First-principles data

Q: What does r2SCAN+U give for Sr2FeUO6 in No. 14?
A: The theoretical band gap is 0.63 eV.

Task: estimate the HSE06 with spin-orbit coupling result for Sn2Te5 in C2/m.
Answer: theoretical band gap 0.68 eV